CsNa$_{2}$Bi [Fm-3m], at the lattice parameters of CsNa$_{2}$Sb; DFT-PBEsol; Hill-averaged Poisson ratio: 0.257; longitudinal acoustic velocity (polycrystalline average): 2.738 km s⁻¹; transverse acoustic velocity v$_{T}$ in polycrystalline form: 1.566 km s⁻¹; θ$_{D}$ from elastic constants: 163.4 K
MoCo [Pm-3m]; TPSS (remark: not the ground state); average volume per atom: 13.3 Å^3/atom
Cs2WBr4I2 [I4/mmm, No. 139]; DFT-r2SCAN (remark: doubtful: a missing or small moment may come from starting with too little spin, or none); electronic DOS in a window of about ±0.2 eV centered on the Fermi energy: 1.320 states/eV per atom
CuNi$_{2}$In [I-4m2], at the lattice parameters of PtNi$_{2}$In; DFT (LDA); magnetic moment: 0.00 Bohr magnetons per atom